Simulation summary

Within DFT-HSE06, a substitutional Re impurity at the Sn site in tetragonal rutile tin dioxide (energetically preferred configuration in each charge state) (remark: not checked against measurements) is found to have a transition level above valence band (+2/+1) of 1.79 eV, a pressure coefficient of the transition level's height above the valence band (+2/+1) of 4 meV/GPa and a pressure coefficient of the transition level's depth below the conduction band (+2/+1) of 51 meV/GPa.
A substitutional Pt impurity at the Al site in YAl₃N₄ (Cm) (ordered alloy, Wyckoff position 2a, coordinated by 4 N at an average distance of 1.95 Å) was studied in r2SCAN with HSE06 band edges (remark: spin-orbit coupling matters here, and is left out; less sure for a partly filled d or f shell; an unsure finite-size correction; the host's gap may be too narrow), where its transition level above valence band (+3/+2) equals 0.65 eV and its transition level below conduction band (+3/+2) equals 3.06 eV.
Interstitial O in Al8SbAs7 (F-43m) (an ordered alloy) was studied in DFT-HSE06 (remark: a lower state may be missing; may be too deep; a charge may not be stable; this method missed its lab check), where its transition level above valence band (0/-1) equals 0.38 eV and its transition level below conduction band (0/-1) equals 1.28 eV.
An interstitial Cu atom in Al₂SbAs (P4̄m2) (ordered phase of the alloy) was studied in HSE06 + a hydrogenic model with r2SCAN's band mass (remark: a lower state may be missing; spin-orbit coupling matters here, and is left out; less sure for a partly filled d or f shell; this method missed its lab check), where its transition level above valence band (+1/0) equals 1.32 eV and its transition level below conduction band (+1/0) equals 0.02 eV.
Within DFT-HSE06, a Si interstitial in zinc-blende silicon carbide (overall spin moment 1 μB when the defect charge is +3, 2 μB when it is +2) (remark: the spin is unsure; depends on the cell's size) is found to have a transition level above valence band (+3/+2) of 1.72 eV and a transition level below conduction band (+3/+2) of 0.50 eV.
Within DFT-r2SCAN, a substitutional Ir impurity at the Al site in aluminum nitride (overall spin moment 0 μB when the defect charge is +2, 1 μB when it is +1) (remark: this method missed its lab check) is found to have a transition level above valence band (+2/+1) of 1.13 eV and a transition level below conduction band (+2/+1) of 3.77 eV.
Within DD-r2SCAN, an Al substitutional complexed with an Al substitutional in silicon (overall spin moment 1 μB when the defect charge is -1, 0 μB when it is -2) (remark: the pair isn't bound at some charges) is found to have a transition level above valence band (-1/-2) of 1.05 eV and a transition level below conduction band (-1/-2) of 0.10 eV.
Within DFT-r2SCAN, a substitutional Si impurity at the As site complexed with an interstitial H atom in cubic boron arsenide (energetically preferred configuration in each charge state) (remark: the pair may not be bound; one charge would lose its carrier to a band; not checked against measurements) is found to have a transition level above valence band (0/-2) of 1.51 eV, a pressure coefficient of the transition level's height above the valence band (0/-2) of 0 meV/GPa and a pressure coefficient of the transition level's depth below the conduction band (0/-2) of -7 meV/GPa.
A substitutional La impurity at the Zr site in zircon (ZrSiO₄) was studied in DD-RSH-CAM (remark: less sure for a partly filled d or f shell; a lower state may be missing; this method missed its lab check), where its transition level above valence band (+1/-1) equals 1.46 eV and its transition level below conduction band (+1/-1) equals 6.54 eV.
Within DD-r2SCAN, N on O's site next to interstitial F in alpha-quartz SiO2 (P3221) (net spin 1 μB at charge -1 and 0 μB at charge -2) (remark: it has rearranged away from the named sites; the pair isn't bound at some charges) is found to have a transition level above valence band (-1/-2) of 6.64 eV and a transition level below conduction band (-1/-2) of 3.94 eV.
C on O's site next to Sc on Hf's site in monoclinic HfO2 (P21/c) (in its lowest form at each charge) was studied in DFT-HSE06 (remark: the spin is unsure; its two charges lie on unlike sites or axes; not checked against measurements), where its transition level above valence band (+2/+1) equals 3.08 eV, its pressure coefficient of the transition level's height above the valence band (+2/+1) equals 13 meV/GPa and its pressure coefficient of the transition level's depth below the conduction band (+2/+1) equals -13 meV/GPa.
A substitutional Sb impurity at the Hf site in HZO (Pc) (overall spin moment 1 μB when the defect charge is 0, 0 μB when it is -1) was studied in DFT-r2SCAN (remark: one charge is never the lowest (negative U); this method missed its lab check), where its transition level above valence band (0/-1) equals 2.23 eV and its transition level below conduction band (0/-1) equals 2.24 eV.
A substitutional Y impurity at the La site complexed with an O interstitial in A-type lanthanum oxide (energetically preferred configuration in each charge state) was studied in DFT-HSE06 (remark: not checked against measurements), where its transition level above valence band (0/-2) equals 2.32 eV, its pressure coefficient of the transition level's height above the valence band (0/-2) equals 35 meV/GPa and its pressure coefficient of the transition level's depth below the conduction band (0/-2) equals -30 meV/GPa.
An interstitial Si atom in GeAsSe (Pnna) was studied in G0W0 from r2SCAN + r2SCAN+rVV10 relaxation energies (remark: a lower state may be missing; the guest may have taken a host atom's site; a charge may not be stable; not converged with the cell's size; not checked against measurements), where its transition level above valence band (0/-1) equals 1.83 eV.
Within DD-r2SCAN, a substitutional Al impurity at the Sc site in cubic scandium oxide (scandium site having 6 oxygen neighbours, mean distance 2.12 Å, excess of spin-up over spin-down worth 0 μB at charge 0 and 1 μB at charge -1) is found to have a transition level above valence band (0/-1) of 6.17 eV and a transition level below conduction band (0/-1) of 0.55 eV.
Within HISS, a substitutional Re impurity at the Ga site in gallium phosphide (overall spin moment 0 μB when the defect charge is 0, 1 μB when it is -1) (remark: this method missed its lab check) is found to have a transition level above valence band (0/-1) of 2.04 eV and a transition level below conduction band (0/-1) of 0.51 eV.
Within r2SCAN with HSE06 band edges, interstitial Ta in zinc-blende ZnS (F-43m) (remark: a lower state may be missing; spin-orbit coupling matters here, and is left out; less sure for a partly filled d or f shell; the host's gap may be too narrow) is found to have a transition level above valence band (+2/+1) of 2.22 eV, a transition level below conduction band (+2/+1) of 1.16 eV, a transition level above valence band (+1/-1) of 2.97 eV and a transition level below conduction band (+1/-1) of 0.40 eV.
Within DD-r2SCAN, an O interstitial in monoclinic zirconia (overall spin moment 0 μB when the defect charge is 0, 1 μB when it is -1) (remark: one charge is never the lowest (negative U)) is found to have a transition level above valence band (0/-1) of 3.19 eV and a transition level below conduction band (0/-1) of 2.82 eV.
A substitutional Pb impurity at the Dy site in cubic dysprosium oxide (8a site, CN = 6 (O), d_avg = 2.28 Å) was studied in DFT-HSE06 (remark: spin-orbit coupling matters here, and is left out; the host's gap may be too narrow; this method missed its lab check; 4f levels left out), where its transition level above valence band (+1/-1) equals 2.70 eV and its transition level below conduction band (+1/-1) equals 2.76 eV.
A substitutional C impurity at the Si site complexed with a substitutional Mg impurity at the Si site in beta-silicon nitride (energetically preferred configuration in each charge state) was studied in DFT-HSE06 (remark: not checked against measurements), where its transition level above valence band (-1/-2) equals 2.21 eV, its pressure coefficient of the transition level's height above the valence band (-1/-2) equals 2 meV/GPa and its pressure coefficient of the transition level's depth below the conduction band (-1/-2) equals 11 meV/GPa.
Within r2SCAN with HSE06 band edges, a substitutional Na impurity at the Al site in Ga₃AlP₄ (P4̄3m) (ordered phase of the alloy) (remark: not converged with the cell's size; may be too deep) is found to have a transition level above valence band (+1/0) of 0.11 eV and a transition level below conduction band (+1/0) of 2.17 eV.
A substitutional Sn impurity at the Zn site in Zn₄SeS₃ (P4̄3m) (ordered phase of the alloy) was studied in DFT-HSE06 (remark: a charge may not be stable; the host's gap may be too narrow), where its transition level above valence band (+2/+1) equals 1.46 eV, its transition level below conduction band (+2/+1) equals 1.57 eV, its transition level above valence band (+1/0) equals 1.55 eV and its transition level below conduction band (+1/0) equals 1.49 eV.
Within DFT-r2SCAN, an extra Ir atom in porous organosilicate glass (SiCOH) with two methyl groups to three Si (mean over cells' lowest sites) (remark: not checked against measurements; the glass is a bond-switching model; inside a band) is found to have a transition level above valence band (+2/+1) of -0.59 eV.
Within DFT-HSE06, P on N's site next to a vacancy of Ga in wurtzite GaN (P63mc) (net spin 1 μB at charge -2 and 0 μB at charge -3) (remark: the same atoms are lower as another defect) is found to have a transition level above valence band (-2/-3) of 2.87 eV and a transition level below conduction band (-2/-3) of 0.34 eV.
Within HISS, a substitutional S impurity at the O site complexed with a Ga vacancy in monoclinic gallium oxide (with the Ga site 4-coordinated by O (⟨d⟩ = 1.84 Å) and the O site 3-coordinated by Ga (⟨d⟩ = 1.87 Å), net spin moment 0 μ_B at q = +1, 1 μ_B at q = 0) (remark: one charge is never the lowest (negative U); the same atoms are lower as another defect; it has rearranged away from the named sites; this method missed its lab check) is found to have a transition level above valence band (+1/0) of 4.46 eV and a transition level below conduction band (+1/0) of 0.93 eV.
Pd on Ti's site in rutile TiO2 (P42/mnm) (net spin 2 μB at charge +2 and 1 μB at charge +1) was studied in HISS (remark: the same atoms are lower as another defect; depends on the cell's size; the host itself traps this carrier about as well; this method missed its lab check), where its transition level above valence band (+2/+1) equals 0.82 eV and its transition level below conduction band (+2/+1) equals 3.34 eV.
Ba on Al's site in ScAl7N8 (Cm) (an ordered alloy, on the 2a site with 4 N neighbours at a mean 1.91 Å) was studied in DD-RSH-CAM (remark: a lower state may be missing; this method missed its lab check), where its transition level above valence band (+3/+2) equals 0.62 eV, its transition level below conduction band (+3/+2) equals 5.39 eV, its transition level above valence band (+2/+1) equals 1.15 eV, its transition level below conduction band (+2/+1) equals 4.85 eV, its transition level above valence band (+1/0) equals 1.46 eV and its transition level below conduction band (+1/0) equals 4.54 eV.
Ti on Al's site in Al4Sb3As (P-43m) (an ordered alloy) was studied in r2SCAN+rVV10 with HSE06 band edges (remark: spin-orbit coupling matters here, and is left out; less sure for a partly filled d or f shell; this method missed its lab check), where its transition level above valence band (+1/0) equals 0.56 eV, its transition level below conduction band (+1/0) equals 0.86 eV, its transition level above valence band (0/-1) equals 1.22 eV and its transition level below conduction band (0/-1) equals 0.20 eV.
Within DFT-r2SCAN, Zn on Al's site next to a vacancy of O in alpha-Al2O3 (R-3c) (in its lowest form at each charge) (remark: not checked against measurements) is found to have a transition level above valence band (+1/0) of 2.95 eV, a pressure coefficient of the transition level's height above the valence band (+1/0) of -15 meV/GPa and a pressure coefficient of the transition level's depth below the conduction band (+1/0) of 65 meV/GPa.
A substitutional Ba impurity at the Zn site in ordered inverse spinel zinc orthostannate (P4₁22) (at the 4c position, 4 × O at ⟨d⟩ = 1.99 Å) was studied in r2SCAN with HSE06 band edges + a polaron self-interaction correction (remark: may be too deep; the host's gap may be too narrow), where its transition level above valence band (+1/0) equals 0.63 eV and its transition level below conduction band (+1/0) equals 2.64 eV.
A substitutional Ir impurity at the Cd site in wurtzite cadmium sulfide (P6₃mc) was studied in r2SCAN+rVV10 with HSE06 band edges (remark: spin-orbit coupling matters here, and is left out; less sure for a partly filled d or f shell), where its transition level above valence band (+2/+1) equals 0.51 eV, its transition level below conduction band (+2/+1) equals 1.72 eV, its transition level above valence band (+1/0) equals 1.07 eV and its transition level below conduction band (+1/0) equals 1.15 eV.
A C substitutional complexed with a P substitutional in germanium (overall spin moment 0 μB when the defect charge is +1, 1 μB when it is 0) was studied in DFT-HSE06 (remark: the pair isn't bound at some charges), where its transition level above valence band (+1/0) equals 0.45 eV and its transition level below conduction band (+1/0) equals 0.34 eV.